The (101) surface of Ni3AuZn2 [P4/mmm, No. 123] (8.0 Å film) was studied in r2SCAN, where its electron work function equals 4.4 eV.

Within HSE12s, the (100) surface of Au3Cu [I4/mmm, No. 139] (7.9 Å film) is found to have an electron work function of 4.6 eV.

The (100) surface of BaLaBi [I4/mmm, No. 139] (9.9 Å film) was studied in r2SCAN+D4+SOC, where its electron work function equals 2.4 eV.

Within PBEsol, a (010) film of TlCdSb (about 10 Å thick, with Hg for the outermost Tl) is found to have an electron work function of 4.5 eV.

The (010) surface of Ba2Au6AgZn [C2/m, No. 12] (6.9 Å film) was studied in PBEsol, where its electron work function equals 4.0 eV.

Within PBEsol, the (11-20) surface of Sc4PtNi2Au [R-3m] (11.4 Å film) is found to have an electron work function of 3.6 eV.

The (010) surface of ScGaAl [Pnma] (8.1 Å film) was studied in BEEF-vdW, where its electron work function equals 4.3 eV.

Within r2SCAN+SOC, the (110) surface of LaYAgZn [P4mm, No. 99] (5.1 Å film) is found to have an electron work function of 3.0 eV.

Within HSEsol, the (100) surface of Co2Pt [C2/m, No. 12] (11.6 Å film) is found to have an electron work function of 4.6 eV.

The (010) surface of Zr2Ti3RuN6 [C2/m, No. 12] (9.2 Å film) was studied in PBEsol, where its electron work function equals 3.2 eV.

Within PBEsol, the (001) surface of MgIn4Ga4 [I4/mmm] (9.4 Å film) is found to have an electron work function of 4.0 eV.

Within r2SCAN, the (100) surface of Zr2Rh2Ag [P4/mbm, No. 127] (7.5 Å film) is found to have an electron work function of 3.7 eV.

The (111) surface of MnIr3 [Pm-3m, No. 221] (8.7 Å film) was studied in BEEF-vdW, where its electron work function equals 5.4 eV.

Within PBEsol, the (001) surface of VW2Si6 [C222, No. 21] (12.9 Å film) is found to have an electron work function of 4.4 eV.

The (110) surface of Ti4InGa [C2/m, No. 12] (11.4 Å film) was studied in r2SCAN, where its electron work function equals 3.3 eV.

Within PBEsol, the (11-20) surface of NaFeH3 [P63/mmc] (7.5 Å film) is found to have an electron work function of 3.4 eV.